Calculated properties

Q: What does BEEF-vdW give for hexagonal Zr6CuSn2 in #189 (compare: mixture)?
A: The E_f (BEEF-vdW) is -0.332 eV atom⁻¹, the BEEF-vdW ensemble standard deviation of the formation energy is 0.087 eV atom⁻¹, the uncertainty in the energy above the competing-phase mixture is 19 meV per atom and the share of ensemble functionals that energetically favor it over the mixture of competing phases is 7 %.